low-density a-InGaZnO4 model with ρ = 5.24 g·cm⁻³, Ga atom (bonded to 5 O at 1.85 to 2.05 Å), quenched sample no. 1, free of defects | LAK on r2SCAN geometries (remark: such values missed their lab check; a learned potential made the glass; the sign means little, as η is near 1) | gallium-71 quadrupolar coupling C_Q: 8.4 MHz